Calculated properties

[rev-vdW-DF2] Rh3Sn (space group Pm-3m): average DOS within approximately ±0.2 eV of the Fermi level = 1.091 states/eV per atom, mean carrier speed at the Fermi energy = 3.126 10⁵ m/s
[LDA] HfTi2Zn (space group P4/mmm): average DOS within approximately ±0.2 eV of the Fermi level = 0.954 states/eV per atom
[r2SCAN] Ru2GaAl (space group Fm-3m): average DOS within approximately ±0.2 eV of the Fermi level = 0.798 states/eV per atom, mean carrier speed at the Fermi energy = 5.229 10⁵ m/s, Hill shear modulus = 112.6 GPa, VRH Young's modulus = 289.6 GPa, elastic stiffness constant C11 = 342.0 GPa, elastic stiffness constant C12 = 167.7 GPa
[r2SCAN+D3(BJ)-ATM] PdCu (space group R-3m): average DOS within approximately ±0.2 eV of the Fermi level = 0.438 states/eV per atom, mean carrier speed at the Fermi energy = 6.568 10⁵ m/s, unscreened plasma energy averaged over polarisation directions = 6.765 eV, basal-plane Drude plasma energy ħω_p = 7.053 eV, unscreened plasma frequency along c = 6.148 eV, direction-averaged ρλ = 8.304 10⁻¹⁶ Ω m²
[r2SCAN] AgIrCu (space group P4/nmm): average DOS within approximately ±0.2 eV of the Fermi level = 0.838 states/eV per atom, unscreened plasma energy averaged over polarisation directions = 6.166 eV, basal-plane Drude plasma energy ħω_p = 7.191 eV, unscreened plasma frequency along c = 3.260 eV, direction-averaged ρλ = 7.945 10⁻¹⁶ Ω m², ρλ perpendicular to the c-axis = 5.958 10⁻¹⁶ Ω m²
[GAM] TiAlO3 (space group R-3), +1% biaxial strain in the (0001) plane, other dimensions held: average DOS within approximately ±0.2 eV of the Fermi level = 0.443 states/eV per atom, spin polarization around the Fermi energy = 100 %, highest spin magnetic moment among all atomic sites = 0.891 μB
[LDA] TiMoS3Se (space group P3m1), +0.75% uniaxial strain along [11-20]: average DOS within approximately ±0.2 eV of the Fermi level = 0.381 states/eV per atom
[LDA] NiZnGa (space group Imma): average DOS within approximately ±0.2 eV of the Fermi level = 0.354 states/eV per atom
[LDA] PtAg2In (space group I-4m2) (remark: doubtful: it relaxed to a cell whose proportions differ from the given one's by over 8%): average DOS within approximately ±0.2 eV of the Fermi level = 0.348 states/eV per atom, mean carrier speed at the Fermi energy = 9.708 10⁵ m/s
[r2SCAN+SOC] WMoPt2 (space group Pmm2): average DOS within approximately ±0.2 eV of the Fermi level = 0.641 states/eV per atom, mean carrier speed at the Fermi energy = 3.866 10⁵ m/s
[HISS] Hf3CuAl3Si2 (space group P-62m): average DOS within approximately ±0.2 eV of the Fermi level = 0.199 states/eV per atom
[HSE06] Hf3TiPd2 (space group P4mm), -0.8% biaxial strain in the (001) plane: average DOS within approximately ±0.2 eV of the Fermi level = 0.529 states/eV per atom, strain energy = 0.146 meV atom⁻¹, average in-plane normal stress (+ tensile, − compressive) = -0.631 GPa
[AM05] hexagonal MoP: average DOS within approximately ±0.2 eV of the Fermi level = 0.381 states/eV per atom, mean carrier speed at the Fermi energy = 6.343 10⁵ m/s, unscreened plasma energy averaged over polarisation directions = 5.628 eV, basal-plane Drude plasma energy ħω_p = 5.329 eV, unscreened plasma frequency along c = 6.183 eV, direction-averaged ρλ = 10.93 10⁻¹⁶ Ω m²
[WC] ScAuAg (space group I4mm), -2% uniaxial strain along [110]: average DOS within approximately ±0.2 eV of the Fermi level = 0.371 states/eV per atom, mean carrier speed at the Fermi energy = 5.422 10⁵ m/s
[optPBE-vdW] MgHfPtZn (space group F-43m), at 10 GPa: average DOS within approximately ±0.2 eV of the Fermi level = 0.440 states/eV per atom, mean carrier speed at the Fermi energy = 4.284 10⁵ m/s
[r2SCAN] Mg2Rh6C (space group Fm-3m): average DOS within approximately ±0.2 eV of the Fermi level = 0.679 states/eV per atom